First-principles data

PBE0-D3(BJ) on r2SCAN+rVV10 geometries run on a-SiOₓ (x = 1.75, Si40O70 model), reaction Si-O + H2 → Si-H + H-O of one molecule with one Si-O bond, arithmetic mean across 3 typical bonds (remark: barely checked against measurements; the glass is a bond-switching model; probably about 0.2 eV too low, to judge by coupled cluster on molecules) finished: transition-state energy (relative to the free gas and the empty glass) = 2.70 eV, activation barrier (from the molecule's lowest state beside the bond) = 2.67 eV
r2SCAN meta-GGA run on hexagonal La2O3 [P-3m1], Ge on La's site next to interstitial H, charge +2, C1 symmetry, local vibrational mode: the 2nd highest of 3 found about its light atoms, a bend or wag of H across its bond to O finished: harmonic wavenumber = 840 cm-1, harmonic wavenumber (D in place of the defect's H) = 606 cm-1
DD-PBE0 on HSE06 geometries run on sapphire (aluminum oxide), rhodium interstitial (Rh_i), charge 0, spin 1/2, about C1 symmetry, nucleus: O with 4 Al at 1.82 to 2.20 Å and 1 Rh at 2.10 Å, 2.1 Å from the atom with the most spin finished: isotropic ¹⁷O hyperfine coupling a = -35.7 MHz, axial ¹⁷O hyperfine coupling b (A∥ = a + 2b) = -10.0 MHz, quadrupole coupling eQVzz/h of ¹⁷O = 1.38 MHz, net spin on the atom (in its Voronoi cell) = 0.058 electrons
harmonic transition-state theory on r2SCAN+rVV10//rev-vdW-DF2 run on reaction Hf(N(CH3)2)4* + H* → Hf(N(CH3)2)3* + HN(CH3)2* on Hf/N-terminated HfN(100) (remark: the same calculation in rev-vdW-DF2 missed its lab check on barriers; the saddle is only one stage's, and another may be higher; DFT didn't follow the whole path) finished: log10 of the backward rate constant in s⁻¹ (300 °C, per site at unit coverages) = 0.0
LAK on r2SCAN geometries run on amorphous Ga2O3, H atom (neighbours Ga at 1.54 Å (which has 3 O); nearest O at 2.48 and 2.61 Å) at interstitial H (charge -1; as H on metal; nearest metals Ga at 1.5 Å, Ga at 2.5 Å, Ga at 2.8 Å, Ga at 3.0 Å and Ga at 3.2 Å) (remark: such values missed their lab check, which had only other elements; a learned potential made the glass; usually not the lowest form at this charge; includes a lasting rearrangement of the glass) finished: quadrupole coupling C_Q of ²H = 0.086 MHz, field-gradient asymmetry η = 0.10
r2SCAN meta-GGA run on Mo [Im-3m], Ti-Cl pair (Ti on Mo's site and Cl on Mo's site), 108-site supercell, 2.60 Å apart, on lattice sites 3.15 Å apart, sharing 4 host neighbours finished: shortest Cl-Mo distance = 2.47 Å, displacement of Cl off the lattice site = 0.60 Å
r2SCAN + T-matrix and Boltzmann transport run on ZnInGaO4 (indium gallium zinc oxide) [R3m, rhombohedral], iridium-for-zinc substitution (Ir_Zn), modeled as ordered, 1 x 10^20 defects per cm^3 of charge +3, ignoring phonon scattering by free carriers, mean over all directions (remark: this method missed its lab check on dopants that give free carriers; the defect's scattering is probably a little low; the real, disordered material conducts heat much less well; probably a little high, from the phonon mesh) finished: reduction of the lattice thermal conductivity at 300 K = 33 %, added thermal resistivity at 300 K = 21 m K/kW
PBEsol ΔSCF on r2SCAN+rVV10 geometries run on amorphous SiO2 with 4.1 OH per nm², Cl atom (in a molecule with no bond to the surface; bonded to W; one of 6 alike) of intact adsorbed WCl6, coverage 0.69 per nm² (remark: its lab check passed, but had no case like this; one small patch, and a learned potential made the glass; the surface is metastable, as it has a lower form; less sure, as electrons probably drifted into a level that the hole pulls down) finished: core-level Cl 2p3/2 binding energy (from the vacuum level of the adsorbate-free surface, calibrated to one measured line) = 205.21 eV